DFT results

When CuV5 (space group #65) is calculated with GGA-PBEsol, the bulk modulus is 192 GPa.

When ordered Ga0.5Al0.5P0.25Sb0.75 (space group #38) is calculated with PET-OMat-S (machine-learned potential), the bulk modulus is 51 GPa.

We ran GGA-PBEsol on Mo2WTaC4 (space group #156) and found that its bulk modulus is 364 GPa.

We ran MACE-MPA-0 (machine-learned potential) on CdLiAgSiS4 (space group #82) and found that its bulk modulus is 45 GPa.

When ordered K0.5Na0.5InI1.5Br0.5 (space group #6) is calculated with PET-OMAD-S (machine-learned potential), the bulk modulus is 15 GPa.

We ran PET-OMat-S+D3(BJ) (machine-learned potential) on Zn2BeSeTe2 (space group #156) and found that its bulk modulus is 57 GPa.

We ran GGA-PBEsol on AlGa2AsSeS2 (space group #8) and found that its bulk modulus is 43 GPa.

When AlAuSeS (space group #3) is calculated with SevenNet-0 (machine-learned potential), the bulk modulus is 62 GPa.

When Sr2NiAgSi6 (space group Amm2) is calculated with HSE, the bulk modulus is 83 GPa.

When Cu2GeO2 (space group #15) is calculated with PET-MAD-S 1.6 (machine-learned potential), the bulk modulus is 75 GPa.

We ran MEAM (force field) on NiV (space group #11) and found that its bulk modulus is 195 GPa.

When Sc2GeTe (space group #194) is calculated with PET-OMat-S (machine-learned potential), the bulk modulus is 65 GPa.

When AuAgTi (space group #107) is calculated with MACE-MPA-0 (machine-learned potential), the bulk modulus is 140 GPa.

We ran Stillinger-Weber (force field) on HgCdZnSe2Te (space group #8) and found that its bulk modulus is 53 GPa.

When Mg4CuIr (space group #123) is calculated with PET-OMAD-S (machine-learned potential), the bulk modulus is 63 GPa.

When Ag8Mn (space group #139) is calculated with SevenNet-l3i5 (machine-learned potential) (remark: not the ground state), the bulk modulus is 99 GPa.

When Ga3AlSb2P2 (space group Cmm2) is calculated with GGA-PBEsol, the bulk modulus is 65 GPa.

When ScLaS2 (space group #166) is calculated with GGA-PBEsol, the bulk modulus is 97 GPa.

We ran GGA-PBEsol on NiTaB4 (space group #65) and found that its bulk modulus is 286 GPa.

We ran GGA-PBEsol on ordered Zn0.25Cd0.5Hg0.25Se (space group #8) and found that its bulk modulus is 53 GPa.

We ran GGA-PBEsol on ordered Hf1.5Ti0.5MoPt (space group #107) and found that its bulk modulus is 190 GPa.

We ran PET-OMat-S (machine-learned potential) on NaGaSe2 (space group P-3m1) and found that its bulk modulus is 43 GPa.

When Rh2Ni (space group #71) is calculated with MACE-MPA-0 (machine-learned potential), the bulk modulus is 245 GPa.

We ran PET-OMat-S+D3(BJ) (machine-learned potential) on In2S2Se (space group #166) and found that its bulk modulus is 40 GPa.